DFT results

## Co1 La2 Pb4 Ru3 in P-4m2
HSE06 results
elastic constant C33: 150.8 GPa
elastic constant C44: 25.53 GPa
Poisson's ratio (Hill average): 0.352
longitudinal speed of sound in a polycrystal: 3.596 km/s
transverse speed of sound in a polycrystal: 1.717 km/s
elastic Debye temperature: 202.0 K